defect chalcopyrite ZnGa2Se4 in I-4 / r²SCAN / mean atomic volume: 24.2 Å³/atom
SrAg2Si2 in I4/mmm / r2SCAN with the coupling to phonons / Sommerfeld constant γ from r2SCAN: 4.09 mJ/(mol K²)
Ga4In2O9 in P-3c1 / r²SCAN / electron DOS mass: 0.23 m_0 / electron effective mass in the lightest direction: 0.23 m_0 / electron effective mass in the heaviest direction: 0.23 m_0 / energy separation to the next conduction band at the CBM: 1.90 eV / DOS effective mass m_d* for holes: 13.05 m_0 / smallest principal effective mass of holes: 3.37 m_0
Nb3TiO6 in R-3 / r2SCAN+U / mean atomic volume: 13.1 Å³/atom